Computed values

We ran r²SCAN+rVV10 on triclinic Y2Te3 (#2) and found that its me* is 0.66 m₀.
We ran r2SCAN meta-GGA on monoclinic Na2BeGeO4 (#14) and found that its energy spacing of the two uppermost valence bands is 0.00 eV.
We ran r²SCAN shifted to the HSE06 gap on tetragonal K2AlF5 (#123) and found that its threshold energy for direct absorption of 1 per micrometer is 9.19 eV, its calculated offset of the absorption onset above the band gap is 0.53 eV, its threshold energy for direct absorption of 10 per micrometer is 10.67 eV, its direct optical absorption coefficient α at λ = 589 nm is 0.00 per μm and its ideal solar cell efficiency for a 0.5 μm thick absorber with direct absorption only is 0.0 %.
We ran r2SCAN meta-GGA on monoclinic Pd8Si2P (#12) and found that its V/N is 14.3 Å³ per atom.
When tetragonal La5MgTe8 (#82) is calculated with r²SCAN+rVV10, the ρλ figure of merit along the worst transport axis is 71.3 ×10⁻¹⁶ Ω m².
When tetragonal Cu2BeSiTe4 (#121) is calculated with r²SCAN with spin–orbit coupling, the band gap Eg including spin-orbit coupling (r2SCAN) is 0.16 eV.
We ran r²SCAN+U on monoclinic V(CO3)2 (#15) and found that its Weiss constant θ is 20 K.
When monoclinic CuGeTeO6 (#15) is calculated with r2SCAN meta-GGA, the stiffness coefficient c46 is -0.6 GPa.
We ran r²SCAN+rVV10 on Cs2BeVS4 (Fddd) and found that its Drude plasma frequency is 1.15 eV, its root-mean-square Fermi velocity is 1.98 ×10⁵ m/s, its product of resistivity and mean free path is 80.9 ×10⁻¹⁶ Ω m², its minimum unscreened plasma frequency is 0.23 eV, its Drude plasma energy (maximum over directions) is 1.96 eV and its ρλ along the most favorable axis is 28.1 ×10⁻¹⁶ Ω m².
When trigonal CsRbNpBr6 (#163) is calculated with r²SCAN+rVV10, the V/N is 41.3 Å³ per atom.
We ran r²SCAN+rVV10 on monoclinic RhGeTe4 (#12) and found that its stiffness coefficient c44 is 29.2 GPa, its stiffness coefficient c55 is 24.2 GPa, its stiffness coefficient c66 is 27.0 GPa, its stiffness coefficient c15 is -6.8 GPa, its stiffness coefficient c25 is -8.0 GPa and its stiffness coefficient c35 is -19.6 GPa.
We ran r²SCAN+rVV10 on monoclinic Cs2NdTmSe4 (#10) and found that its V/N is 32.6 Å³ per atom.
We ran r2SCAN meta-GGA on rhombohedral Hf3ZrCo8 (#160) and found that its Hf-site μ_spin magnitude (incl. SOC) is 0.28 Bohr magnetons, its Zr-site μ_spin magnitude (incl. SOC) is 0.33 Bohr magnetons, its Co-site μ_spin magnitude (incl. SOC) is 1.34 Bohr magnetons and its total spin magnetization with SOC is 8.06 μB per formula unit.
When rhombohedral Ca3Au2 (#148) is calculated with r2SCAN meta-GGA, the G-modulus is 16.0 GPa, the Young's modulus E is 42.6 GPa, the Poisson ratio (ν) is 0.33, the density ρ is 6.17 g/cm^3, the bulk modulus under hydrostatic loading is 41.4 GPa and the universal anisotropy index (5G_V/GR + KV/KR − 6) is 0.16.
We ran r²SCAN+rVV10 on cubic AgPd2Te4 (#227) and found that its Te 5p orbital occupancy per atom is 4.2 and its normalized first moment of the occupied Te 5p projected density of states about EF is -3.38 eV.
When orthorhombic W2Ir5Pd (#38) is calculated with r2SCAN meta-GGA, the Ir–Ir nearest-neighbor distance is 2.70 Å, the nearest-neighbour W–Ir distance is 2.70 Å and the nearest-neighbour W–Pd distance is 2.72 Å.